According to OFR2, GeSe$_{2}$Sn [Fd-3m] has a formation energy of -0.29 eV/atom.

According to WC, Ag$_{9}$InSn$_{2}$ [P-6m2] (remark: doubtful: it includes the strain energy of another functional's geometry) has a formation energy of 0.06 eV/atom.

According to r2SCAN, NaO$_{2}$V [P2/c] (remark: doubtful: it includes the strain energy of another functional's geometry) has a formation energy of -2.32 eV/atom.

At the rev-vdW-DF2 level, HfW2O8 [P-3m1] shows a formation energy of -2.63 eV/atom.